Simulation summary

Crystal	System	Functional	Remark	Reaction energy for chemisorption from the gas, with reaction at the surface (negative = exothermic) [eV]
hexafluorobutadiene adsorbed on fluorinated bixbyite Y2O3(111), with 3.1 bridging F per nm²	coverage 0.52 per nm², reacted: split into C4F4 (on O and Y) and 2 × F (on Y), 2 C-F bonds opened	rev-vdW-DF2//r2SCAN+rVV10	not checked against measurements; other products may be lower	-3.18
Hf(NMe2)4 adsorbed on GaN(10-10), with one OH on each top Ga and one H on each top N	coverage 1.01 per nm², reacted: split into HfC6H18N3 (on O) and C2H7N (with H from the surface, unbound), 1 Hf-N bond opened	r2SCAN+rVV10	not checked against measurements; other products may be lower	-2.37